First-principles data

DFT-PBEsol predicts that the band of the Ge-H stretch of GeH bonded to Ge and two Si (2 modes per cell) at the reacting site before the step H* + H* → H2(g) (at the two atoms of one dimer (Ge-H and Ge-H)) on otherwise uncovered (001) face of silicon in its 2×1 reconstruction (slab model with a cell area of 2.4 nm²) has a harmonic wavenumber (intensity-weighted mean) of 2014 cm-1. DFT-PBEsol predicts that the band of the O-H stretch of weakly hydrogen-bonded OH bonded to Si (the higher in wavenumber of 2 such; 2 modes per cell) at the reacting site before the step O-HfCl3* + N2H4 → O-HfCl2(NHNH2)* + HCl (earlier: HfCl4 binds at O-H and loses Cl as HCl) on hydroxylated (101) face of α-cristobalite SiO₂ with 4.9 OH nm⁻² present as single silanols (slab model with a cell area of 1.6 nm²) (remark: such values missed their lab check in r2SCAN+rVV10) has a harmonic wavenumber (intensity-weighted mean) of 3598 cm-1. rev-vdW-DF2 predicts that the band of the N-H stretch of weakly hydrogen-bonded NH2 bonded to Hf and Si (one mode per cell) at the reacting site before the step N-HfCl3* + NH3 → N-HfCl2(NH2)* + HCl (earlier: HfCl4 binds at N-H and loses Cl as HCl) on β-Si₃N₄(0001) with 6.0 NH₂/nm² and 6.0 NH/nm² (slab model with a cell area of 1.5 nm²) (remark: such values missed their lab check in r2SCAN+rVV10) has a harmonic wavenumber of 3208 cm-1.